First-principles data

Task: estimate the ωB97X-D3(BJ) result for gaseous AlCl2(iPr-amd)⁻ (doublet, anion of: dichloro(N,N'-diisopropylacetamidinato)aluminium) (remark: the ion is at best metastable).
Answer: net Hirshfeld charge on the Al atom 0.43 e, Hirshfeld (stockholder) charge of each Cl atom -0.33 e, q_Hirshfeld(N,N'-diisopropylacetamidinato) -0.77 e, Hirshfeld spin density on Al 0.04, minimum Hirshfeld atomic spin population ρs(Cl) 0.00 and maximum Hirshfeld Nα − Nβ on one Cl atom 0.01